Calculated properties

We ran PET-OMat-S (machine-learned potential) on the (100) facet of PtNiAlAs (Pmn2₁, No. 31) (3.7 Å thick film) and found that its surface formation energy is 0.95 J m⁻².

When chlorine replacing sulfur in LiGaS₂ (I4̄2d, No. 122) (on 1 of 16 sublattice sites) is calculated with PBE+D3(BJ) (remark: doubtful: it includes the strain energy of another functional's geometry), the substitution energy E_sub is 1.25 eV.